Formula  Space group  System  Functional  Remark  Result
rhombohedral B2 C1 La1  #166  -  r²SCAN  -  DOS within ~0.4 eV of E_F 0.275 states/eV per atom
BaIn2S2Se2  Cccm  neutral Ba-on-In antisite, 28-atom cell, from the pure elements  HSE  doubtful: it includes the strain energy of another functional's geometry  ΔE_f -0.48 eV
rhombohedral La2 Sc1(10-10) surface  #155  5.3 Å film  r²SCAN  -  DOS within ~0.2 eV of E_F 1.464 states/eV per atom
MgCd7Se6Te2  C2  neutral Li interstitial, 32-atom cell, from the pure elements  r2SCAN+D3(BJ)-ATM  doubtful: it includes the strain energy of another functional's geometry  ΔE_f -0.10 eV
rhombohedral Al2 Ga1 In1 O6  #148  In-site Ti, 1 in 4  GGA-PBEsol  -  M_tot per cell 0.926 μ_B; largest single-site spin moment (m_max) 0.689 μ_B
Mg2Si  Fm-3m  Sb substituting for Si, 1 in 16  GGA-PBEsol  doubtful  energy of substitution -0.54 eV
tetragonal Ir1 Ti2 V2(110) surface  #139  8.6 Å film  LDA  -  electron work function 4.20 eV
Cs2Fe2TeI7  P1  close pair  r²SCAN  not the ground state  M_tot per cell 20 μ_B; largest single-site spin moment (m_max) 3.688 μ_B
NaBH4  P42/nmc  Al substituting for B, 1 in 8  HSE  doubtful: it includes the strain energy of another functional's geometry  energy of substitution 1.52 eV
tetragonal Al1 B2 N2 P1(100) surface  #119  8.9 Å film  GGA-PBEsol  -  ionization energy 4.27 eV
BaCa2MgSn2O8  P-3  -  r²SCAN  doubtful  directional harmonic mean hole mass ⟨1/m_h*⟩⁻¹ 2.064 m₀
AlB2-type MoB2  -  Mo-site K, 1 in 8  rMS-RPBEl  -  energy of substitution 4.61 eV
cubic Hf1 Ni4 Ti1  #216  -  HSE  -  DOS within ~0.4 eV of E_F 0.615 states/eV per atom
tetragonal Co1 Cu2 O2 Se2 Sr2(100) surface  #139  3.9 Å film  r²SCAN  -  magnetic moment 0.30 μ_B/atom
K2NiF4-type Ba2SnO4  -  Ba-site Sr, 1 in 10  r²SCAN  -  energy of substitution 0.03 eV
trigonal Al2 Cu4 Ti3(11-20) surface  #164  4.2 Å film  r²SCAN  -  γ_surf 1.83 J/m²
As1 Pt1 Sr1  -  (11-20)-oriented film, about 11 Å thick (on the ordered crystal's own axes), with Na for the outermost Sr  HISS+SOC  -  computed bandgap 0.00 eV
Ti6IrCo  I4/mmm  -  PET-OMat-S (machine-learned potential)  -  atomic volume 15.6 A^3/atom
Nb2VWC3  R3m  neutral C vacancy (site 3 of 3), 28-atom cell  r²SCAN  -  mean outward NN displacement Δr around the defect 0.008 angstrom; greatest distance moved by any host atom 0.069 angstrom
monoclinic Ca5 Pt2(001) surface  #15  7.5 Å film  r²SCAN  -  mean NN distance 2.834 angstrom; film thickness measured between the outermost atomic centers 6.326 angstrom; shortest interatomic distance 2.735 angstrom
Ba2O  P4/nmm  (100) surface, 5.1 Å film  GGA-PBEsol  -  electron work function 2.14 eV
tetragonal Na2 Ra1 Se4 Sn1  #121  -  GGA-PBEsol  -  ΔE_f -1.08 eV atom⁻¹
Sr6Te2SeI6  C2/m  -  rev-vdW-DF2  -  ΔE_f -1.97 eV atom⁻¹
rhombohedral Mg3 Rh4 Ti1  #166  -  BEEF-vdW  -  DOS within ~0.2 eV of E_F 0.419 states/eV per atom
Cs4 H5 K1  -  (11-20)-oriented film, about 9 Å thick (on the ordered crystal's own axes), with Li for the outermost Cs  HSEsol  -  EA 0.75 eV
orthorhombic Cu3Ge(001) surface  -  9.0 Å film  vdW-DF3-opt1  -  computed bandgap 0.00 eV
rhombohedral Mo4 Nb1 Ru2 Ti1(10-10) surface  #166  5.1 Å film  HSE12s  doubtful: it includes the strain energy of another functional's geometry  γ_surf 2.49 J/m²
rhombohedral La3 Mn2 O14 Sb3  #166  Mn-site Al (8-fold site), 1 in 4  PBE0  doubtful: the moment doesn't fit the electron count, so bands are partly filled on this k-mesh  computed largest energy gap near the Fermi level 2.172 eV; computed energy separation between the highest filled and lowest empty states 0.000 eV; M_tot per cell 15 μ_B; largest single-site spin moment (m_max) 4.454 μ_B
cubic Ge1 Ir1 Mg1 Ru1  #216  -  revTPSS  -  DOS within ~0.4 eV of E_F 0.429 states/eV per atom
orthorhombic Cd1 Pb2 Se2 Te1  #71  neutral Te-site vacancy, 30-atom cell, from the pure elements  SG4  doubtful: it includes the strain energy of another functional's geometry  ΔE_f 1.99 eV
tetragonal Cl1 H4 In1 Na2 O4  #129  -  GGA-PBEsol  -  atomic volume 13.1 A^3/atom
tetragonal Ni3 Rh1(100) surface  #139  7.1 Å film  HSEsol  doubtful: the cells may be in different spin or electronic states, so their differences needn't come from the stated change  magnetic moment 1.00 μ_B/atom